Calculated properties

* reduced-density amorphous InGaZnO4 (ρ = 4.75 g cm⁻³), Ga atom (neighbours O at 1.83, 1.86, 1.89 and 1.91 Å; nearest metal In at 3.10 Å; 3.9 Å from the defect) at an O vacancy (charge +2; the missing O was bonded to 2 In and 1 Ga; nearest metals Ga at 2.0 Å, In at 2.4 Å, Zn at 2.8 Å, Ga at 2.8 Å and In at 2.8 Å): LAK on r2SCAN geometries (remark: such values missed their lab check; a learned potential made the glass; includes a lasting rearrangement of the glass) gallium-71 quadrupolar coupling C_Q 14.4 MHz, ηQ 0.36
* a-SiO2 (4.1 OH/nm²), bis(cyclopentadienyl)ruthenium adsorbed on a full inhibitor layer of acetic acid (bound by AcOH + OH* → C2H3O2* + H2O; 3.4 per nm²), less one molecule per cell,, 1.45 nm² supercell: optB88-vdW//r2SCAN+rVV10 (remark: not checked against measurements; one patch of a glass that a learned potential made; the slab has a lower form) molecular ΔE_ads (negative for binding) -0.83 eV